Simulation summary

Calculations on Cs<sub>2</sub>SnCl<sub>2</sub>At<sub>2</sub> in #139 (at 0.5 GPa) with HSE12 yield a mean electron mass of 0.28 m_e.